DFT results

Crystal & Case & Theory & Remark & Intensity-weighted band center in the harmonic approximation [cm⁻¹] \\
\hline
(101) surface of α-cristobalite SiO₂ with 4.9 Q³ silanols/nm² & band of the rock of CH3 bonded to N (the highest in wavenumber of 3 such; 3 modes per cell) at the reacting site before the step O-Mo(NMe2)3* → O-MoH(NMe2)2* + MeN=CH2 (earlier: Mo(NMe2)4 binds at O-H and loses NMe2 as HNMe2), 1.6 nm² cell & rev-vdW-DF2 & such values missed their lab check in r2SCAN+rVV10 & 1217 \\